{"formula": "NiAl (110) [Pm-3m]/BaNbO3 (100) [Pm-3m] stack, fit 3", "xc": "r2SCAN+rVV10", "work of separation [J/m²]": 1.88, "shortest distance across [Å]": 2.11, "contact potential [eV]": 2.34}
{"formula": "NiSi (001) [Pnma]/CuAl2 (110) [I4/mcm] stack", "xc": "r2SCAN+rVV10", "work of separation [J/m²]": 2.63, "shortest distance across [Å]": 2.38, "contact potential [eV]": 0.0711}
{"formula": "CsCl (110) [Pm-3m]/WS2 (0001) [P63/mmc] stack", "xc": "r2SCAN+rVV10", "work of separation [J/m²]": 0.255, "shortest distance across [Å]": 3.49, "interface dipole [eV]": -0.289}
{"formula": "AlF3 (11-20) [R-3c]/Lu2Ti2O7 (110) [Fd-3m] stack, fit 2", "xc": "r2SCAN+rVV10", "work of separation [J/m²]": 1.62, "shortest distance across [Å]": 1.77, "interface dipole [eV]": 3.83}
{"formula": "Pd (110) [Fm-3m]/NbTe4 (110) [P4/mcc] stack", "xc": "r2SCAN+rVV10", "work of separation [J/m²]": 2.50, "shortest distance across [Å]": 2.51, "contact potential [eV]": 0.914}
{"formula": "Pnma LaGaO3(001) on Pm-3m SrTiO3(110), fit 2", "xc": "r2SCAN+rVV10", "work of separation [J/m²]": 3.07, "shortest distance across [Å]": 1.92, "interface dipole [eV]": 0.302}
{"formula": "LaSe (100) [Fm-3m]/Ag2SiS3 (001) [P21/c] stack", "xc": "r2SCAN+rVV10", "remark": "this method failed a lab check: work of separation", "work of separation [J/m²]": 1.05}
{"formula": "Fm-3m Au(111) on Pm-3m LuMg(111)", "xc": "r2SCAN+rVV10", "work of separation [J/m²]": 3.80, "shortest distance across [Å]": 2.64, "contact potential [eV]": 2.27}
{"formula": "F-43m ZnS(110) on F-43m CdSe(110)", "xc": "r2SCAN+rVV10", "work of separation [J/m²]": 0.248, "shortest distance across [Å]": 2.52, "interface dipole [eV]": 0.0552}
{"formula": "SnS (100) [Pnma]/InS (100) [Pnnm] stack, fit 3", "xc": "r2SCAN+rVV10", "work of separation [J/m²]": 0.147, "shortest distance across [Å]": 3.09, "interface dipole [eV]": -0.691}
{"formula": "LuN (100) [Fm-3m]/MgSb2O6 (001) [P42/mnm] stack, fit 2", "xc": "r2SCAN+rVV10", "work of separation [J/m²]": 2.51, "shortest distance across [Å]": 2.19, "interface dipole [eV]": -2.52}
{"formula": "NbGa3 (112) [I4/mmm]/MgPd (110) [Pm-3m] stack", "xc": "r2SCAN+rVV10", "work of separation [J/m²]": 2.55, "shortest distance across [Å]": 2.56, "contact potential [eV]": 0.133}
{"formula": "P42/mnm V8N(110) on Fm-3m TiN(100), fit 2", "xc": "r2SCAN+rVV10", "work of separation [J/m²]": 3.96, "shortest distance across [Å]": 1.95, "contact potential [eV]": 0.975}
{"formula": "P-3m1 La2O3(0001) on R-3m MgAl2Se4(0001)", "xc": "r2SCAN+rVV10", "work of separation [J/m²]": 0.422, "shortest distance across [Å]": 3.42, "interface dipole [eV]": 0.222}
{"formula": "RbErO2 (0001) [R-3m]/MoSe2 (0001) [P63/mmc] stack", "xc": "r2SCAN+rVV10", "work of separation [J/m²]": 0.328, "shortest distance across [Å]": 3.73, "interface dipole [eV]": -2.92}
{"formula": "CsCl (110) [Pm-3m]/AgCuS (010) [Cmcm] stack", "xc": "r2SCAN+rVV10", "work of separation [J/m²]": 0.150, "shortest distance across [Å]": 3.34, "interface dipole [eV]": -0.571}